* tetragonal MgAuBi (No. 129): r2SCAN+D4+SOC calculated band gap 0.00 eV